First-principles data

At the HSE06 level, CsHS2O6F2 (space group C2/c) shows a calculated least direct gap of 7.82 eV and a calculated band gap with spin-orbit coupling of 7.81 eV.